DFT results

- Ni₉Pt₂Co (P4/mmm), +0.8% [100] uniaxial strain: DFT-r2SCAN volume 11.5 Å³/atom
- Ba₂Si₃O₈ (C2/m): rigid-ion Morse (force field) (remark: without LO-TO splitting) highest Γ-point phonon frequency 1006 cm⁻¹
- LaSe₂ (Pma2): DFT-PBEsol ΔE_f -1.79 eV per atom
- Zn3HgSe4 (Fmm2), Amm2 order: Stillinger-Weber (force field) Hill shear modulus 25.70 GPa, isotropic Young's modulus in the Voigt–Reuss–Hill (VRH) scheme 67.95 GPa, highest phonon frequency at q = 0 for the cell used in the calculation 326.1 cm⁻¹, total-energy difference E − E(ordered Pmm2) -1.247 meV/atom, Hill-averaged Poisson ratio 0.322, isotropic aggregate V_P 3.985 km/s
- Ti₃ScP₂ (I4mm): DFT-r2SCAN volume 15.6 Å³/atom
- MgAlInPbO6 (R3): HSE06+BSE RI at 589 nm (incl. excitons) 2.220
- delafossite CuInO2 (R-3m): DFT-PBEsol conduction-band effective mass 0.50 m0
- Ta4VPd (Amm2), +3% uniaxial strain along [100], other dimensions held: DFT-PBEsol electronic density of states near the Fermi level (within about 0.2 eV) 0.971 states/eV per atom, strain energy E_s 12.46 meV/atom, uniaxial stress (tension positive) 7.971 GPa